Crystal  Symmetry  Method  C33 [GPa]  C44 [GPa]  Poisson's ratio (Voigt–Reuss–Hill average)  Longitudinal acoustic velocity (polycrystalline average) [km/s]  Transverse acoustic velocity vT in polycrystalline form [km/s]  θD from elastic constants [K]
B6Hf2Zr  P6/mmm  PBEsol  459.0  275.0  0.132  7.854  5.113  778.6